| crystal | symmetry | functional | bulk modulus [GPa] |
|---|---|---|---|
| CdBeSiTe4 | I-4 | r2SCAN+rVV10 | 35 |